We ran r2SCAN+rVV10 on a loss peak (mostly the bend of OH bonded to Si) in the infrared difference spectrum (after less before, reacting groups only, field normal to the surface, 20 cm-1 line width) of the step O-H* + SiMe3(OMe) → O-SiMe2(OMe)* + CH4 on SiO2 (amorphous, surface OH: 4.1 nm⁻²) (cell area 1.5 nm²) (remark: such values missed their lab check in r2SCAN+rVV10; one small patch, and a learned potential made the glass; the product may have lower forms) and found that its harmonic vibrational frequency is 1078 cm-1.
We ran DFT-PBEsol on the band of the rock of NH2 bonded to Si (the 3rd highest in wavenumber of 3 such; one mode per cell) at the reacting site after the step N-HfCl(NH2)2* + NH3 → N-Hf(NH2)3* + HCl (earlier: HfCl4 binds at N-H and loses Cl as HCl, then NH3 replaces the grafted group's Cl with NH2, releasing HCl (twice)) on NH2/NH-terminated β-Si3N4(0001) (6.0 NH2 nm⁻², 6.0 NH nm⁻²) (cell area 1.5 nm²) (remark: such values missed their lab check in r2SCAN+rVV10; the product may have lower forms; less sure, as it couples to atoms that were held) and found that its harmonic vibrational frequency is 854 cm-1.